First-principles data

bare (110) face of RuAl, surface Ru atom (bonded to 6 Al and 4 Ru, and to Cl and In of the adsorbate; 0.1 Å above the adsorbate-free surface's top heavy atom) beside reacted InCl3 (split into ClIn (on Ru) and 2 × Cl (on Al and Ru)), adsorption density 1.00 nm⁻²; r2SCAN+rVV10 (remark: other products may be lower); minimum bond distance r_min(Ru–Al): 2.52 angstrom; length of the longest ruthenium–aluminum bond: 2.68 angstrom; lower end of the Ru–Ru bond-length range: 2.91 angstrom; largest bond length d(Ru–Ru): 3.10 angstrom; r(Ru_surf–Cl_ads): 2.45 angstrom; r(Ru_surf–In_ads): 3.24 angstrom